According to DFT (r2SCAN), monoclinic PtCu₂ [C2/m, no. 12] has a 5d-projected local density of states at the Fermi level per eV per platinum atom of 0.50 and a 3d-projected local density of states at the Fermi level per eV per copper atom of 0.19.